DFT results

compound & symmetry & case & theory & remark & result \\
\hline
gaseous Mo(EtCp) & - & name: (ethylcyclopentadienyl)molybdenum & binary-encounter-Bethe (BEB) theory on Hartree-Fock orbitals with an ωB97M-V threshold & not checked against measurements; Hartree-Fock's electronic state may differ from DFT's & peak value of the total electron ionisation cross-section Q$_{ion}$ 21.6 Å²; electron energy at which the ionization cross section peaks 70 eV \\
gaseous Ru(acac)2(cod) & - & acac: acetylacetonato, cod: 1,5-cyclooctadiene & PBE0-D3(BJ) & - & permanent dipole moment 0.87 D; E(HOMO) -5.57 eV; calculated ε$_{LUMO}$ − ε$_{HOMO}$ 4.71 eV; zero-point correction 1081.6 kJ/mol; standard-state entropy at 298 K 667 J/(mol K); harmonic frequency of the strongest IR band 1651 cm⁻¹ \\
Cu with native oxide, represented by Cu$_2$O(100) bearing 5.6 bridging OH/nm², compared to a-SiO$_2$ bearing 4.1 OH/nm² & - & initial uptake of MoO2Br2 with no inhibitor, precursor at 10 Pa & transition-state theory on rev-vdW-DF2//r2SCAN+rVV10 (no better than guessing on published processes) & this method missed its lab check on sticking probabilities; first steps on ideal surfaces, not a film's selectivity; one patch of a glass that a learned potential made; the limits are for a further step that takes 1 s or no time; the slab has a lower form; this approach missed its lab check on selectivity & lower bound on log₁₀(r_Cu,ox/r_SiO$_2$) for oxidized Cu at 250 °C 1.4; lower bound on log₁₀(r_Cu,ox/r_SiO$_2$) for oxidized Cu at 400 °C 1.2; lower bound on log₁₀(r_Cu,ox/r_SiO$_2$) for oxidized Cu at 550 °C 1.1; upper limit of log10 of the uptake rate on oxidised Cu over that on SiO$_2$ at 250 °C 6.1; upper limit of log10 of the uptake rate on oxidised Cu over that on SiO$_2$ at 400 °C 4.9; upper limit of log10 of the uptake rate on oxidised Cu over that on SiO$_2$ at 550 °C 4.1 \\
InGaZnO$_4$ quenched into the amorphous state at 3 K ps⁻¹ & - & O atom (bonded to 2 In, 1 Ga and 1 Zn at 1.96 to 2.35 Å), defect-free, quenched sample 3 & LAK on r2SCAN geometries & such values missed their lab check; a learned potential made the glass & oxygen-17 quadrupolar coupling C_Q 2.78 MHz \\
Si(100)-(2×1), with one H on each dimer atom, then modified (H replaced by F: 5.1 per nm²) & - & recoil ejection of F from the surface, kick along the outward normal to the F atom, which has 1 F-Si bond to the surface and is outermost, 1.18 nm² cell at 0 K, one trajectory after a recoil of 6.846 eV & r2SCAN molecular dynamics & - & outward z-displacement of F at time 6.76 fs 0.53 Å; outward z-displacement of F at time 14.92 fs 1.06 Å; outward z-displacement of F at time 23.92 fs 1.52 Å; outward z-displacement of F at time 35.92 fs 2.00 Å; outward z-displacement of F at time 52.42 fs 2.53 Å \\
CoAl & Pm$\bar{3}$m & isolated 0.8 nm thick (110) slab, 4 atomic layers & PBEsol & not checked against measurements & energy per atom relative to the bulk crystal at 0 K 0.430 eV/atom; (E − E$_{bulk}$)/A at 0 K (A the nominal surface area) 2.44 J/m^2 \\
reaction 2/3 Ru3(CO)12(g) + Si3H8(g) → Ru2Si3(s) + 8 CO(g) + 4 H2(g) & - & - & optB88-vdW//rev-vdW-DF2 & this method missed its lab check, putting depositions too far uphill & electronic contribution to the reaction energy 3.04 eV; Gibbs free energy change at 200 °C for gaseous reactants and products each at 1 bar -3.98 eV; Gibbs free energy change at 300 °C for gaseous reactants and products each at 1 bar -5.30 eV; Gibbs free energy change at 400 °C for gaseous reactants and products each at 1 bar -6.62 eV \\
Ruddlesden–Popper (RP) compound Sr$_3$Zr$_2$O$_7$ & - & (001) film at 0% biaxial strain, space group Cmc21, the ideal Ruddlesden-Popper cell's axes a ≤ b & r2SCAN+rVV10 & not checked against measurements & lattice constant a 4.108 Å; b 4.108 Å; c-axis lattice constant 20.886 Å; formula-unit volume 176.21 Å³; mean bridging-anion bond angle between neighbouring octahedra 157.4 ° \\
W(CO)$_6$ on amorphous SiO$_2$ with 4.1 OH/nm² & - & coverage 0.69 per nm², intact & r2SCAN+rVV10 & one small patch, and a learned potential made the glass; the surface is metastable, as it has a lower form & shortest donor-H-to-acceptor distance in O-H···O hydrogen bonds from the surface 1.89 Å; largest Δd(W-C) on adsorption -0.048 Å; largest Δd(C-O) on adsorption 0.020 Å \\
gas-phase reaction [GaCl2(SMe)]2 → 2 GaCl2(SMe) & - & - & r2SCAN-D4//PBE0-D3(BJ) & not checked against measurements & Δ$_{diss}$H(298 K) 159.0 kJ/mol \\
decomposition of adsorbed SiH$_3$OH to adsorbed SiH$_3$ and adsorbed OH on the Mo(111) surface & - & - & optB88-vdW//rev-vdW-DF2 & the same calculation in rev-vdW-DF2 missed its lab check; it probably has a faster way to split; only an estimate, as no saddle converged & forward barrier E$_a$,fwd, referenced to the adsorbed reactant 0.14 eV; apparent activation barrier, referenced to the gas-phase reactant -1.61 eV \\
amorphous indium gallium zinc oxide with an atomic ratio of In:Ga:Zn = 4:1:1 & - & Zn atom (neighbours O at 1.92, 1.97, 2.03 and 2.44 Å; nearest metal Zn at 2.84 Å; 3.95 Å from the defect) at an O vacancy (charge +2; the missing O was bonded to 3 In and 1 Ga; nearest metals Ga at 1.6 Å, In at 2.1 Å, In at 2.5 Å, In at 2.8 Å and In at 3.3 Å) & LAK on r2SCAN geometries & such values missed their lab check; a learned potential made the glass & ⁶⁷Zn quadrupole coupling constant (C_Q) 37.6 MHz; EFG asymmetry parameter η 0.18 \\
isolated Mo adatom on Cu(111) with 25% Ta in the top layer & - & - & transition-state theory on PBEsol & not checked against measurements; the adatom is metastable, as it's lower once it enters or rearranges the surface; the adatom is partly embedded, or the surface buckles under it; functionals disagree on its spin; the added element's arrangement is assumed; the prefactor is assumed, and may be tenfold off & k$_{ex}$ per path, adatom ↔ surface atom (T = 25 °C) 5000 s⁻¹; k$_{ex}$ per path, adatom ↔ surface atom (T = 100 °C) 420000 s⁻¹; k$_{ex}$ per path, adatom ↔ surface atom (T = 250 °C) 7.2e+07 s⁻¹; k$_{ex}$ per path, adatom ↔ surface atom (T = 400 °C) 1.3e+09 s⁻¹ \\
amorphous Si3N4 with 4.3 F and 4.3 NH per nm² & - & RuO4 adsorbed, 1.16 nm² cell & r2SCAN+rVV10 & one patch of a glass that a learned potential made; the slab has a lower form & minimum interatomic distance between O of the adsorbed molecule and H of the substrate surface 2.24 Å; net Bader charge on the adsorbed molecule -0.07 e \\
ferroelectric orthorhombic HfO$_2$ & - & oxygen divacancy (V$_\text{O}$–V$_\text{O}$), in its lowest form at each charge & DD-r2SCAN & the supercell may bias an open shell's anisotropy; not checked against measurements & lowest principal value of the force dipole tensor at defect charge q = +1, Fermi level at the top of the valence band (positive when it dilates the crystal) -5.2 eV; middle of the three eigenvalues of the elastic dipole P, charge state q = +1, Fermi level pinned at the VBM, P > 0 for expansion -3.6 eV; largest principal value of the elastic dipole tensor in charge state +1 with the Fermi level at the VBM (positive for lattice expansion) -2.6 eV \\
CH$_3$C(O)NCH adsorbed on the Co (0001) facet & - & - & r2SCAN+rVV10//rev-vdW-DF2 & the same calculation in rev-vdW-DF2 missed its lab check & E$_f$ (vs. CH$_4$(g), NH$_3$(g), H$_2$O(g), H$_2$(g)) 3.77 eV \\